Calculated properties

When the B_i defect in cubic GaP (charge state +1) is calculated with DFT-PBEsol (remark: from a small supercell, whose images affect the defect strongly), the on-site spring constant k_min of boron in the most compliant direction is 4.6 eV/Å², the middle eigenvalue of the on-site force-constant matrix of B is 16.8 eV/Å² and the on-site force constant of B along the stiffest direction is 25.7 eV/Å².